[r2SCAN (VASP, relaxed)] selenium dopant replacing silicon at site 3 of atomic plane 2 (coordinated by 4 Si) at the interface between silicon and amorphous Ti0.33Si0.67, sample 1: E_seg (bulk → site) = -1.73 eV, change in electron Schottky barrier height = -0.259 eV, volume expansion caused by the dopant = 10.2 Å³
[PET-MAD (a learned potential)] Σ13(320) grain boundary in Cu with C for its roomy atom and S for its tight atom, in a 2-fold cell: segregation energy normalised per defect = 0.476 eV, volume expansion per unit boundary area = 0.909 Å
[r2SCAN (our DFT code)] oxygen on -2%-strained Ni_ML/Zn/Cu(111): ΔE_ads(O, θ = 1/4 ML) = -2.55 eV, incremental adsorption energy of O from 1/4 to 1/2 ML coverage = -1.63 eV, adsorption energy E_ads of the O added between 1/2 and 1 ML = 0.0382 eV, ΔΦ at 1/4 ML = 0.68 eV, perpendicular O–substrate stretch at θ = 1/4 ML = 478 1/cm
[PET-MAD (a learned potential)] Sb hopping along Si⁰-Si³⁺-O at a Si(001)/SiO2 interface, model B (entry 5: Si-Si 2.34 Å, Si-O-Si 137°) at +0.4% strain: energy of formation relative to the atom in the silicon crystal = 1.72 eV, migration barrier Em = 1.18 eV
[LDA (CP2K, on a learned potential's structure)] (11-23) ruthenium grain boundary: specific resistance AR = 0.6204 fΩ m²
[r2SCAN (VASP, relaxed)] Si-site S at the junction of amorphous Ti0.50Si0.50 with Si (wide sample no. 8, plane 1, site no. 5, local environment: 6 Ti, 2 Si): E_seg (bulk → site) = -2.35 eV, change in electron Schottky barrier height = 0.00375 eV, volume expansion caused by the dopant = 7.99 Å³
[r2SCAN (our DFT code, on a learned potential's structure, mesh ang: 32)] Σ3(111) grain boundary in Cu with O in hole 1 and its roomy atom taken out and S for its tight atom, in a 4-fold cell: segregation energy normalised per defect = -0.687 eV, grain boundary energy per unit area = -0.625 J m⁻²
[r2SCAN (VASP, relaxed, force limit: 0.01, spin orbit: False)] substitutional Sb at Ge site 4 (4 Ge nearest neighbors) in layer 2 of the a-Ti0.50(Si,Ge)0.50/Si0.5Ge0.5 interface (sample 15): E_seg (bulk → site) = -0.969 eV, change in electron Schottky barrier height = -0.570 eV, volume expansion caused by the dopant = 6.42 Å³
[PET-MAD (a learned potential)] Mo Σ17(410) GB (configuration 2) with two C interstitials, in positions 1 and 2: segregation energy normalised per defect = -1.87 eV, grain boundary energy per unit area = 0.609 J m⁻², volume expansion per unit boundary area = 0.404 Å
[a tunnelling model on r2SCAN (VASP, relaxed)] As for Si in the film (site 5, with 8 Ti and 1 Ge as neighbours) at a contact of amorphous Ti0.62(Si,Ge)0.38 on Si0.5Ge0.5, sample 1: log₁₀[ρc/(Ω cm²)] = -8.96
[PET-MAD (a learned potential, grain ang: 18, relaxed ang: 12)] Σ5(310) copper grain boundary with carbon occupying interstitial position 1: segregation energy normalised per defect = -0.599 eV, volume expansion per unit boundary area = 0.435 Å
[a tunnelling model on HSE06 + spin-orbit coupling] Sb for Si in the film (site 13, with 5 Ti and 4 Si as neighbours) at a contact of amorphous Ti0.33Si0.67 on Si, sample 4: log₁₀[ρc/(Ω cm²)] = -8.98
[r2SCAN (CP2K, on a learned potential's structure)] Si-doped Cu Σ3(112) grain boundary (interstitial site 1): specific resistance AR = 0.3425 fΩ m²
[a tunnelling model on r2SCAN (VASP, relaxed)] Si-site In at the junction of amorphous Ti0.50Si0.50 with Si (sample no. 10, layer 1, site no. 3, local environment: 2 Ti, 3 Si): log₁₀[ρc/(Ω cm²)] = -8.72
[PET-MAD (a learned potential)] As hopping along Ge(for Si¹⁺)-O-Si²⁺ at a Si(111)/SiO2 interface, model A (across 24: Si-O-Si 142°) at -5.0% strain: energy of formation relative to the atom in the silicon crystal = 4.62 eV, reaction energy ΔE for the diffusion step = -1.71 eV
[CCSD(T) at the basis limit] (HO)3Si-OCH3: Si-O bond energy = 5.488 eV, energy of reaction with atomic F = -1.703 eV, energy of reaction with the CF radical = -3.343 eV
[PET-MAD (a learned potential)] O2 on Pt(111), with oxygen at 1/4 ML: energy barrier for O2 dissociation = 0.00 eV, ΔE for dissociative adsorption of O2 = -2.83 eV
[a tunnelling model on r2SCAN (VASP, relaxed)] As-on-Si substitution with 7 Ti and 1 Si neighbours in the film of the a-Ti0.50Si0.50-on-Si contact (site 8, sample 1): log₁₀[ρc/(Ω cm²)] = -9.33
[HSE06 (CP2K, on a learned potential's structure)] boron moving along the Si(0)–Si(II)–O route at the model A (001) Si–SiO2 interface (entry 47, 2.36 Å Si–Si bond, 147° Si–O–Si angle, total charge +1): energy of formation relative to the atom in the silicon crystal and an identically charged host = 1.91 eV, migration barrier Em = 1.29 eV
[PET-MAD (a learned potential, unrelaxed)] substitutional sulfur impurity at the Si0.5Ge0.5/amorphous Ti0.62(Si,Ge)0.38 junction (sample 3, atomic plane 1, germanium site 3, adjacent to 3 titanium, 1 germanium and 2 silicon atoms): E_seg (bulk → site) = -1.50 eV
[PET-MAD (a learned potential)] Σ11(332) GB in W with interstitial O at site 3: segregation energy normalised per defect = -3.55 eV, grain boundary energy per unit area = -0.0638 J m⁻², volume expansion per unit boundary area = 0.454 Å
[RPA (GPAW)] O/Pd(111) at +5% strain: ΔE_ads(O, θ = 1/4 ML) = -1.47 eV, incremental adsorption energy of O from 1/4 to 1/2 ML coverage = -1.09 eV
[OrbMol (a learned potential, on PBE0 structures)] insertion of Al(NH2) into the H3Si–NH2 bond: binding energy Eb of the complex = 22.77 kJ mol⁻¹, ΔE‡ for insertion = 59.67 kJ mol⁻¹, energy of reaction = -129.49 kJ mol⁻¹
[r²SCAN] Mo Σ3(112) GB + O_i (site 1, 2× cell): segregation energy normalised per defect = -1.58 eV, grain boundary energy per unit area = -0.358 J m⁻², volume expansion per unit boundary area = 0.313 Å, specific resistance AR = 0.9582 fΩ m²
[r2SCAN (VASP, relaxed)] antimony dopant replacing silicon at site 1 of atomic plane 4 (coordinated by 4 Si) at the interface between silicon and amorphous Pt0.50Si0.50, sample 1: E_seg (bulk → site) = -0.591 eV, change in electron Schottky barrier height = -1.09 eV, volume expansion caused by the dopant = 7.93 Å³
[r2SCAN (our DFT code, free layers: 2, k points: 12, layers: 4)] oxygen on -0.5%-strained Al_ML/Ag/Mo(110): ΔE_ads(O, θ = 1/4 ML) = -4.61 eV, incremental adsorption energy of O from 1/4 to 1/2 ML coverage = -4.76 eV
[r2SCAN (CP2K, on a learned potential's structure)] Σ17(410) W GB with F_i at site 1: specific resistance AR = 1.336 fΩ m²
[r²SCAN] C-on-Ge substitution with 1 Ni and 3 Ge neighbours in the film of the a-Ni0.50Ge0.50-on-Ge contact (site 3, sample 1): volume expansion caused by the dopant = -19.0 Å³, energy remaining after the dopant is removed = -0.025 eV, magnitude of the volume change remaining once the dopant is removed = 2.9 Å³
[PET-MAD (a learned potential)] Σ3(112) grain boundary in Mo with O in hole 1 and O in hole 2 and S for its tight atom, in a 2-fold cell: segregation energy normalised per defect = -1.54 eV, grain boundary energy per unit area = -2.45 J m⁻², volume expansion per unit boundary area = 1.04 Å
[PET-MAD (a learned potential)] O2 on a monolayer of Pt on Nb(110), bare: energy barrier for O2 dissociation = 0.00 eV, ΔE for dissociative adsorption of O2 = -2.94 eV
[PET-OMATPES (a learned potential)] a Σ27(115) grain boundary in Co with Si for its tight atom: segregation energy normalised per defect = -0.409 eV, grain boundary energy per unit area = 0.8 J m⁻², volume expansion per unit boundary area = 0.745 Å
[PET-MAD (a learned potential)] Σ9(114) grain boundary in Cu with S in hole 1 and its tight atom taken out: segregation energy normalised per defect = -0.463 eV, volume expansion per unit boundary area = 0.878 Å